Sn₅GeN₈ (No. 166); DFT (PBEsol); bulk modulus 182 GPa
Ta2Sn2S7Se (P3m1), neutral Ta-on-Sn antisite (site 2 of 2), 48-atom cell; HSEsol; density of states within about 0.4 eV of the Fermi level 0.293 states/eV per atom